Q: What does HSE06 give for Cu2ZnSnTe2Se2 (C2, no. 5)?
A: The calculated band gap is 0.57 eV.

Task: estimate the r²SCAN result for In2Zr3Te6 (C2/m).
Answer: calculated band gap 0.00 eV